Computed values

We ran DFT (r2SCAN) on Co2Ir (space group P-3m1) and found that its V/N is 12.2 Å3/atom. We ran DFT (r2SCAN) on Cu4ScTh (space group F-43m) and found that its V/N is 16.4 Å3/atom. We ran DFT (r2SCAN) on ScMg2Sr2LiN4 (space group P21/c) and found that its V/N is 14.6 Å3/atom. We ran hybrid DFT (HSE06) on TaRbTeO6 (space group Imma) and found that its V/N is 15.0 Å3/atom. When Ni7CdAg23BaF48 (space group P-1) is calculated with r²SCAN+U, the V/N is 13.8 Å3/atom. We ran DFT (r2SCAN) on CoTaAs (space group Pnma) and found that its V/N is 13.8 Å3/atom. When TcIn26P26Se (space group F-43m) is calculated with r²SCAN+rVV10, the V/N is 25.4 Å3/atom. When BiCe2O6 (space group I4/mmm) is calculated with r²SCAN+rVV10, the V/N is 13.3 Å3/atom.